Calculated properties

| crystal | symmetry | system | theory | H...F separation to the closest acceptor toward which the F-H bond is directed [Å] | fluorine–fluorine distance from the donor to the closest acceptor that its F–H bond points towards [Å] | θ(F-H...F) to the closest acceptor in front of the F-H bond [°] |
|---|---|---|---|---|---|---|
| CaF2 (calcium difluoride) | Fm-3m | H at an interstitial site adjacent to a vacancy on the Ca sublattice, charge -1, C2v symmetry, atom: the defect's H, with 2 F and 1 Ca as neighbours | r²SCAN | 1.16 | 2.26 | 157 |